At the r²SCAN+U level, RbLiFe2O4 in P1 shows a magnetic moment of 0.0 μ_B/atom.

According to DFT (r2SCAN), Mn8Co4Cd3LiS16 in P-4m2, #115 has a density ρ of 3.78 g cm⁻³, an energy relative to competing phases of 30 meV per atom, a cohesive energy of 3.91 eV atom⁻¹ and a total density of states (TDOS) at EF of 0.19 per eV per atom.

According to r²SCAN+rVV10, the (001) surface of LaBiOSeS in P4/nmm has a surface energy per unit area of 0.3 J/m^2.

According to r²SCAN+rVV10, aluminum thiophosphate in I222, #23 has a density ρ of 2.11 g cm⁻³, an energy relative to competing phases of 10 meV per atom and a cohesive energy of 3.94 eV atom⁻¹.

According to r²SCAN+U, Ti4O5 in I4/m, #87 has a density ρ of 4.74 g cm⁻³ and an energy relative to competing phases of 10 meV per atom.

According to DFT (r2SCAN), Y13Gd3O24 in P1, #1 has an enthalpy of formation of -3.8 eV atom⁻¹.

At the DFT (r2SCAN) level, Ge3MoN3 in P-62m, #189 shows a mean atomic volume of 14 Å³ per atom.

According to DFT (r2SCAN), V6ScO8 in I-42m, #121 (element: Li) has an average binding energy of interstitial Li of 1.95 eV, a V_avg for Li intercalation of 1.95 V, a ΔV/V0 on Li insertion of 1.7 %, an energy above competing phases after full Li insertion of 50 meV per atom and a maximum strain on full Li insertion of 0.80 %.